Calculated properties

Task: estimate the DFT (PBE) result for NbBiLi2O6 (Amm2, #38).
Answer: average volume per atom 15.4 Å³/atom

Task: estimate the DFT (PBE) result for ordered InP0.5As0.5 (P-4m2, #115).
Answer: average volume per atom 28.0 Å³/atom

Q: What does DFT (PBE) give for PbHgSTe (R3m, #160) (external pressure of 2 GPa)?
A: The average volume per atom is 33.6 Å³/atom.

Task: estimate the r2SCAN meta-GGA result for RbPb2AsBr2 (P-6m2).
Answer: average volume per atom 33.7 Å³/atom